Ga1 Ge1 Ni1 (space group F-43m, cubic) | DFT (r2SCAN) | ΔHf -0.27 eV/atom
Ta2ReCo (space group Fm-3m), (110) surface | DFT (r2SCAN) | surface formation energy 2.90 J m⁻²
Ba3CaH2S3 (space group P4/mmm) | DFT (r2SCAN) | volume 26.5 A^3/atom
(2-1-13)-oriented Al1 O3 V1 surface (space group R-3, rhombohedral) | DFT (r2SCAN) | surface formation energy 1.77 J m⁻²
As3 O12 Rb1 Th2 (space group C2/c, monoclinic) | DFT (r2SCAN) | volume 14.8 A^3/atom
Ti3Ni20B6C (space group Imm2), no spin | DFT (r2SCAN) | mass density 7.89 g/cm³ | cohesion energy 5.34 eV/atom | total density of states (TDOS) at EF 0.604 per eV per atom
(100)-oriented Ga1 La3 N1 surface (space group Pm-3m, cubic) | DFT (r2SCAN) | surface formation energy 0.83 J m⁻²
Li1 Na3 O7 P2 (space group C2221, orthorhombic) | hybrid DFT (HSE06) | calculated minimum direct energy gap 7.17 eV
Cs3 O5 Ta1 (space group Pnma, orthorhombic) | r²SCAN+rVV10 | ΔHf -2.18 eV/atom
(11-1)-oriented Ag1 P3 Si2 surface (space group Cc, monoclinic) | DFT (r2SCAN) (remark: may be polar) | surface formation energy 0.75 J m⁻²
Al2 Hf4 N3 (space group P-3m1, trigonal) | DFT (r2SCAN) | ΔHf -1.31 eV/atom
CaTiTeO6 (space group Pna21) | TASK | calculated TASK lowest direct band gap minus fundamental band gap 0.13 eV
Al2 B1 Ru2 Sr1 (space group P4/mmm, tetragonal) | DFT (r2SCAN) | mass density 5.76 g/cm³ | energy relative to competing phases 58 meV atom⁻¹ | cohesion energy 5.15 eV/atom | total density of states (TDOS) at EF 0.37 per eV per atom
(112)-oriented O8 Ti1 Zr3 surface (space group I-42m, tetragonal) | DFT (r2SCAN) | surface formation energy 1.34 J m⁻²
(101)-oriented Bi4 Pb3 Pd3 surface (space group I422, tetragonal) | r²SCAN+rVV10 | surface formation energy 0.69 J m⁻²
CsRh4Pd4Zn2As4 (space group P4/mmm) | optB86b-vdW | surface energy of the most stable facet and termination 0.45 J m⁻² | work function of the most stable termination of the lowest-energy surface 1.27 eV
NaSr4GaAs2Te3 (space group Cccm) | r²SCAN+rVV10 | volume 31.6 A^3/atom
(001)-oriented As5 S1 Th3 surface (space group C2/m, monoclinic) | DFT (r2SCAN) (remark: on (001), O next to Th, H to As) | dissociative chemisorption energy of H2O with fragments on neighbouring sites at the r²SCAN level -0.74 eV
Cu1 La3 O2 S3 (space group Pnma, orthorhombic) | DFT (r2SCAN) | magnetic moment 0.00 μB per atom
KBa7Hf8N16 (space group R-3m) | DFT (r2SCAN) | compression modulus 150 GPa
CdCl2·H2O (space group C2/m, monoclinic) | r²SCAN+rVV10 | ΔHf -1.20 eV/atom [lab value: CdCl2(H2O) (Pnma): formation enthalpy -688.4 kJ/mol (298 K)]
In1 P2 Tl1 (space group I-42d, tetragonal) | evGW0 from r²SCAN | lowest direct quasiparticle bandgap at the evGW₀ level 0.33 eV
Ca7 Cu1 O16 Zn8 (space group Pmn21, orthorhombic) | r²SCANh | mass density 4.94 g/cm³ | energy relative to competing phases 68 meV atom⁻¹
As3 K1 Sc4 Te2 (space group R-3m, rhombohedral) | DFT (r2SCAN) | compression modulus 60 GPa